DFT results

fully CH3-capped Si(111) (1:1 ratio of CH3 to top-layer Si), etch step (*Si)3Si(CH3) + HCl(g) → (*Si)3SiCl + CH4(g) (HCl replacing CH3), 1.15 nm² cell
functional: HSE06-D3(BJ)//r2SCAN+rVV10
remark: not checked against measurements
adsorption energy before reaction (negative if bound): -0.15 eV
reaction energy (from the separated reactants to the separated products): -1.28 eV
reaction energy (from the separated reactants to the adsorbed products, before desorption): -1.38 eV
desorption energy of the gaseous product: 0.10 eV

α-cristobalite SiO2(101) with 4.9 single silanols per nm², reaction Sn-O-H* + Zr(NMe2)4 → Sn-O-Zr(NMe2)3* + HNMe2 (next cycle's ligand exchange; following O-H* + SnCl4 → O-SnCl3* + HCl and then O-SnCl3* + H2O → O-SnCl2(OH)* + HCl and then O-SnCl2(OH)* + H2O → O-SnCl(OH)2* + HCl and then O-SnCl(OH)2* + H2O → O-Sn(OH)3* + HCl; the grafted Sn is bonded to one O and one OH of the surface), 1.63 nm² cell
functional: HSE06-D3(BJ)//r2SCAN+rVV10 with a ωB97M-V cluster correction
remark: not checked against measurements; the starting surface has a lower form
adsorption energy before reaction (negative if bound): -2.74 eV
reaction energy (from the separated reactants to the separated products): -2.00 eV
reaction energy (from the separated reactants to the adsorbed products, before desorption): -3.28 eV
desorption energy of the gaseous product: 1.28 eV

(111) face of germanium capped with fluorine atoms, reaction H(g) + F* → HF(g) (abstraction by a radical) at a surface Ge atom, 1.25 nm² cell
functional: HSE06-D3(BJ)//r2SCAN+rVV10
remark: not checked against measurements
adsorption energy before reaction (negative if bound): -0.02 eV
reaction energy (from the separated reactants to the separated products): -1.43 eV
reaction energy (from the separated reactants to the adsorbed products, before desorption): -1.79 eV
desorption energy of the gaseous product: 0.36 eV